First-principles data

compound  symmetry  system  method  wave-like tunneling fraction of the lattice thermal conductivity at 300 K from the Boltzmann transport equation in r2SCAN with the mass of one element altered [%]  r2SCAN BTE 4ph share of heat-carrying phonon scattering at T = 300 K with mass substitution on one element [%]  phonon MFP at 50% κL accumulation at 300 K from the r2SCAN BTE with the atomic mass of one element modified [nm]  BTE-calculated LTC along the a axis at 300 K using r2SCAN with one element assigned a different mass [W/m-K]  b-axis lattice thermal conductivity at 300 K (BTE, r2SCAN) with the atomic mass of one element changed [W/m-K]  c-axis lattice thermal conductivity at 300 K from the Boltzmann transport equation in r2SCAN with the atomic mass of one element altered [W/m-K]
MgAl2GeN4  Pmn21  temperature: 300, mass of: Ge, mass: 28.1  Boltzmann equation in r2SCAN, with Ge's mass set to 28.1  0.31  2.0  285.7  118.01  114.87  124.00
Mg2In2S5  P-3m1, no. 164  temperature: 300, mass of: In, mass: 69.7  Boltzmann equation in r2SCAN+rVV10, with In's mass set to 69.7  2.96  12.6  34.0  8.52  8.52  1.45
wurtzite-derived CdGeN2  -  temperature: 300, mass of: Cd, mass: 65.4  Boltzmann equation in r2SCAN, with Cd's mass set to 65.4  1.00  4.0  333.4  30.21  33.88  35.01
CaSc4Si3O13  P63, no. 173  temperature: 300, mass of: Sc, mass: 138.9  Boltzmann equation in r2SCAN, with Sc's mass set to 138.9  18.48  6.0  49.3  2.49  2.49  3.86
Zn3BeS4  I-42m, no. 121  temperature: 300, grain: 20, mass of: Be, mass: 65.4  Boltzmann equation in r2SCAN, with Be's mass set to 65.4  0.67  12.3  276.9  26.92  26.92  27.75
AlSiP  R3m, no. 160  temperature: 300, mass of: P, mass: 74.9  Boltzmann equation in r2SCAN, with P's mass set to 74.9  0.10  8.2  327.5  76.80  76.80  47.42
Cs2Ag2ZrSe4  C222, no. 21  temperature: 300, mass of: Cs, mass: 23.0  Boltzmann equation in r2SCAN+rVV10, with Cs's mass set to 23  9.34  11.8  15.7  1.13  0.58  1.07
LuSnSbO6  P312  temperature: 300, mass of: Lu, mass: 45.0  Boltzmann equation in r2SCAN, with Lu's mass set to 45  1.49  2.3  62.6  17.21  17.21  10.90
NaAl5Ti2O12  Pbam  temperature: 300, mass of: Na, mass: 92.0  Boltzmann equation in r2SCAN, with Na's mass set to 92  9.54  6.9  10.4  4.18  3.96  17.52
wolframite-type InTaO4  -  temperature: 300, mass of: Ta, mass: 92.9  Boltzmann equation in r2SCAN, with Ta's mass set to 92.9  2.85  3.6  51.6  12.56  9.08  15.09
ordered Mg0.5Zn0.5O  P3m1, no. 156  temperature: 300, mass of: Mg, mass: 65.4  Boltzmann equation in r2SCAN, with Mg's mass set to 65.4  0.18  7.9  106.2  50.77  50.77  46.64
Li2SeO4  R-3  temperature: 300, mass of: Li, mass: 79.0  Boltzmann equation in r2SCAN, with Li's mass set to 79  14.88  14.0  36.6  2.07  2.07  3.33